Ta replacing Pt at the coherent twin interface with (111) twin plane in cubic Pt in Fm-3m was studied in r2SCAN (remark: this method missed its lab check; the reference site may not be converged), where its change in fault energy per 1% of sites, estimated for a dilute random solid solution equals -4.3 mJ/m².